Within r²SCAN+U, Ac2FeCrO6 (R-3) is found to have a calculated lowest direct bandgap of 2.14 eV.
TiUPaO<sub>6</sub> (P-1) was studied in DFT (r2SCAN), where its calculated lowest direct bandgap equals 0.17 eV.
Within hybrid DFT (HSE06), LiThAgP2 (P3m1) is found to have a calculated lowest direct bandgap of 1.83 eV.
AlInO<sub>3</sub> (C2/m) was studied in DFT-PBE, where its calculated lowest direct bandgap equals 2.45 eV.
Mg2HfTiO6 (R3) was studied in r²SCANh, where its calculated lowest direct bandgap equals 5.16 eV, its volumetric mass density equals 5.77 g/cm³ and its E<sub>hull</sub> (compound itself excluded from the hull) equals 43 meV atom⁻¹.
Within r²SCAN+U, BeCoO2 (I-42d) is found to have a calculated lowest direct bandgap of 3.53 eV.
LiRuWO6 (Pbcn) was studied in HSE06+D3, where its calculated lowest direct bandgap equals 2.08 eV and its volumetric mass density equals 6.87 g/cm³.
SnBr3 (R-3) was studied in hybrid DFT (HSE06), where its calculated lowest direct bandgap equals 2.03 eV.
K2SeS2 (P21) was studied in hybrid DFT (HSE06), where its calculated lowest direct bandgap equals 2.19 eV.
MnZnSbF<sub>7</sub> (P1) was studied in r²SCAN+rVV10, where its calculated lowest direct bandgap equals 2.49 eV.
YAgF<sub>4</sub> (I4/mcm) was studied in DFT (r2SCAN), where its calculated lowest direct bandgap equals 3.05 eV.
Within r²SCAN+rVV10, neodymium tantalate (Cmc2<sub>1</sub>) (remark: 4f levels left out) is found to have a calculated lowest direct bandgap of 4.12 eV.
Within hybrid DFT (HSE06), ZrCaN<sub>2</sub> (R-3m) is found to have a calculated lowest direct bandgap of 2.14 eV.
Within hybrid DFT (HSE06), Cs<sub>2</sub>SF<sub>6</sub> (Pc) is found to have a calculated lowest direct bandgap of 6.61 eV.
TlSbF6 (Fm-3m) was studied in hybrid DFT (HSE06), where its calculated lowest direct bandgap equals 5.81 eV.
Within hybrid DFT (HSE06), LiSi2N3 (Cmc21) is found to have a calculated lowest direct bandgap of 6.97 eV.
Pb<sub>5</sub>I<sub>2</sub>F<sub>8</sub> (R3m) was studied in hybrid DFT (HSE06), where its calculated lowest direct bandgap equals 4.28 eV.
Within DFT-PBE, Lu<sub>3</sub>O<sub>6</sub>B (C2/m) is found to have a calculated lowest direct bandgap of 4.05 eV.
Within r²SCAN+U, nickel selenite (Pnma) is found to have a calculated lowest direct bandgap of 3.41 eV.
Within hybrid DFT (HSE06), SnCs<sub>2</sub>I<sub>2</sub>Cl<sub>4</sub> (I4/mmm) is found to have a calculated lowest direct bandgap of 2.18 eV.
Within hybrid DFT (HSE06), LuPmO<sub>3</sub> (Cm) (remark: 4f levels left out) is found to have a calculated lowest direct bandgap of 5.15 eV.
FeY<sub>3</sub>O<sub>6</sub> (Cmc2<sub>1</sub>) was studied in hybrid DFT (HSE06), where its calculated lowest direct bandgap equals 4.57 eV.
Within DFT (r2SCAN), orthorhombic Lu(SO$_{4}$)(OH) (Pnma) is found to have a calculated lowest direct bandgap of 6.27 eV.
Within DFT (r2SCAN), GaNaH<sub>3</sub> (P2<sub>1</sub>/c) is found to have a calculated lowest direct bandgap of 3.84 eV.